Calculated properties

Ba₂LaFeO₆ (space group Fm3̄m), neutral V_{O} defect, 30-site supercell by r²SCAN (remark: not the ground state) → average outward breathing displacement of the defect's nearest neighbours 0.102 Å, greatest distance moved by any host atom 0.350 Å
HfZrCl8 (space group P2) by DFT-LDA (remark: doubtful: it includes the strain energy of another functional's geometry) → ΔH_mix relative to ZrCl₄ (P2/c) and HfCl₄ (P2/c) -0.091 meV per atom
Rb₂MoO₂S₂ (space group C2/c), (001) face, 4.2-Å-thick slab by GGA-PBEsol → surface energy per unit area 0.14 J/m^2
Mn₂Fe₂Pd₅PtNi₆ (space group Fmmm) by GGA-PBEsol → E_f -0.11 eV atom⁻¹